Q: What does rev-vdW-DF2 give for OH adsorbed on Mo(110) precovered with 1.7 (CH3)3CN per nm² (1.75 nm² cell)?
A: The net atoms-in-molecules (AIM) charge of the adsorbate is -0.65 e, the ΔWF on adsorption is -0.17 eV and the highest harmonic vibrational frequency of the adsorbate is 3632 cm⁻¹.

Q: What does rev-vdW-DF2 give for Ti(NH₂)Br₂ on N/Ti-terminated TiN(100)?
A: The net atoms-in-molecules (AIM) charge of the adsorbate is -0.23 e, the work function shift on adsorption at 1 adsorbate per 1.07 nm² is 0.43 eV and the highest harmonic vibrational frequency of the adsorbate is 3430 cm⁻¹.

Task: estimate the r2SCAN+rVV10 result for MoO₂Cl₂ adsorbed on the clean Si-Co-Si-terminated CoSi₂(111) surface (undissociated, 0.91 molecules/nm²) (remark: partly dissociated, with a bond stretched by over 18%).
Answer: net QTAIM charge of the adsorbate -2.61 e and adsorbate-induced work-function shift, Δφ 0.45 eV

Task: estimate the rev-vdW-DF2 result for SiBrI adsorbed on Sc/Si-terminated ScSi(010) (axes c < a < b) (remark: some starts fell apart, so it may be short-lived).
Answer: net atoms-in-molecules (AIM) charge of the adsorbate -1.21 e, work function shift on adsorption at 1 adsorbate per 1.16 nm² 1.37 eV and highest harmonic vibrational frequency of the adsorbate 312 cm⁻¹

Q: What does rev-vdW-DF2 give for BC adsorbed on Si-terminated tetragonal MoSi2(112)?
A: The net atoms-in-molecules (AIM) charge of the adsorbate is -2.18 e, the work function shift on adsorption at 1 adsorbate per 1.24 nm² is 0.07 eV and the highest harmonic vibrational frequency of the adsorbate is 1218 cm⁻¹.

Q: What does r2SCAN+rVV10 give for an atomic O adsorbate on a bare amorphous HfO₂ slab (0.84 adsorbates per nm²) (remark: one small patch, and a learned potential made the glass)?
A: The net QTAIM charge of the adsorbate is -0.67 e, the change in vacuum level on adsorption is -0.02 eV and the modulus of the adsorbate's Hirshfeld-projected spin magnetic moment is 0.00 μB.

Task: estimate the r2SCAN+rVV10 result for H₂O on the unhydroxylated clean wz-ZnO(10-10) surface (undissociated, 0.75 molecules/nm²).
Answer: net QTAIM charge of the adsorbate 0.02 e and change in vacuum level on adsorption -0.33 eV

Q: What does r2SCAN+rVV10 give for HNMe2 adsorbed on fluorinated α-Al2O3(0001), with 15.3 bridging F per nm² (undissociated, 0.73 molecules/nm²)?
A: The net QTAIM charge of the adsorbate is 0.01 e and the change in vacuum level on adsorption is 0.18 eV.

Task: estimate the r2SCAN+rVV10 result for NH3 adsorbed on bare RuO2(110) (coverage 0.85 per nm², intact) (remark: the slab's magnetism is unchecked; the slab's magnetism is probably much exaggerated).
Answer: net QTAIM charge of the adsorbate 0.20 e, adsorbate-induced work-function shift, Δφ -0.72 eV and modulus of the adsorbate's Hirshfeld-projected spin magnetic moment 0.00 μB

Q: What does rev-vdW-DF2 give for CNC(CH₃)NC on O/Rh(111) at an O precoverage of 9.9 atoms/nm² (lateral cell area: 1.01 nm²) (remark: the layer rearranges into a higher form than its reference, and a lower one may exist; the search may have missed a lower arrangement of the layer)?
A: The net atoms-in-molecules (AIM) charge of the adsorbate is -0.34 e, the ΔWF on adsorption is -0.95 eV and the highest harmonic vibrational frequency of the adsorbate is 3070 cm⁻¹.

Task: estimate the rev-vdW-DF2 result for Ta(CO) adsorbed on the N termination of epsilon-TaN(10-11).
Answer: net atoms-in-molecules (AIM) charge of the adsorbate -0.04 e, work function shift on adsorption at 1 adsorbate per 1.12 nm² -0.17 eV and highest harmonic vibrational frequency of the adsorbate 1161 cm⁻¹

Q: What does rev-vdW-DF2 give for HfCl on Hf/N-terminated HfN(100)?
A: The net atoms-in-molecules (AIM) charge of the adsorbate is -0.09 e, the work function shift on adsorption at 1 adsorbate per 1.03 nm² is 0.36 eV and the highest harmonic vibrational frequency of the adsorbate is 259 cm⁻¹.

Task: estimate the rev-vdW-DF2 result for Al(CH₃CH(CH₂)CH₃)3F adsorbed on a (110)-oriented, aluminum-terminated Al₃Ta substrate.
Answer: net atoms-in-molecules (AIM) charge of the adsorbate -1.04 e, work function shift on adsorption at 1 adsorbate per 1.86 nm² 0.25 eV and highest harmonic vibrational frequency of the adsorbate 3001 cm⁻¹

Q: What does rev-vdW-DF2 give for cyclo[C(CH)CHCHCHCH] adsorbed on Ni-terminated δ-Ni2Si(100) (axes b < a < c)?
A: The net atoms-in-molecules (AIM) charge of the adsorbate is -0.97 e, the work function shift on adsorption at 1 adsorbate per 1.05 nm² is -0.48 eV and the highest harmonic vibrational frequency of the adsorbate is 3130 cm⁻¹.

Task: estimate the r2SCAN+rVV10 result for 1,3-cyclohexadiene adsorbed on α-cristobalite SiO2(101) with 4.9 single silanols per nm² (undissociated, 0.61 molecules/nm²).
Answer: net QTAIM charge of the adsorbate 0.05 e and change in vacuum level on adsorption -0.16 eV

Task: estimate the r2SCAN+rVV10 result for AlMe3 adsorbed on bare tetragonal SrTiO3(001), TiO2-ended (undissociated, 0.83 molecules/nm²) (remark: the real surface's reconstruction is left out; at best metastable, as a reacted form is lower in r2SCAN+rVV10).
Answer: net QTAIM charge of the adsorbate 0.23 e and change in vacuum level on adsorption 0.00 eV